When gaseous ZrCl3(acac) (name: (acetylacetonato)trichlorozirconium) is calculated with G0W0@ωB97X-D3(BJ)//ωB97X-D3(BJ) (remark: not checked against measurements), the binding energy of occupied level 1 (counted from the highest, with levels of like energy grouped) is 10.0 eV, the binding energy of occupied level 2 (counted from the highest, with levels of like energy grouped) is 10.8 eV, the binding energy of occupied level 3 (counted from the highest, with levels of like energy grouped) is 10.9 eV, the binding energy of occupied level 4 (counted from the highest, with levels of like energy grouped) is 10.9 eV, the binding energy of occupied level 5 (counted from the highest, with levels of like energy grouped) is 11.4 eV and the binding energy of occupied level 6 (counted from the highest, with levels of like energy grouped) is 11.6 eV.

We ran G0W0@ωB97X-D3(BJ)//ωB97X-D3(BJ) on gaseous CoCp(CO) (name: carbonyl(cyclopentadienyl)cobalt) (remark: not checked against measurements) and found that its binding energy of occupied level 1 (counted from the highest, with levels of like energy grouped) is 7.6 eV, its binding energy of occupied level 2 (counted from the highest, with levels of like energy grouped) is 7.7 eV, its binding energy of occupied level 3 (counted from the highest, with levels of like energy grouped) is 7.9 eV, its binding energy of occupied level 4 (counted from the highest, with levels of like energy grouped) is 8.1 eV, its binding energy of occupied level 5 (counted from the highest, with levels of like energy grouped) is 8.3 eV and its binding energy of occupied level 6 (counted from the highest, with levels of like energy grouped) is 8.8 eV.